compound, system, method, remark, Cu 2p3/2 core-level binding energy relative to E_F (calibrated against one experimental peak) [eV], Cu 2p3/2 BE shift from the substrate signal [eV]
bare Cu(111), "surface Cu atom (bonded to 9 Cu, and to Si of the adsorbate; level with the adsorbate-free surface's top heavy atom) beside reacted SiMeCl3 (split into CH3Cl2Si (on Cu) and Cl (on Cu)), coverage 1.14 per nm²", RPBE ΔSCF on r2SCAN+rVV10 geometries, "its lab check passed, but had no case like this; other products may be lower", 933.24, 0.43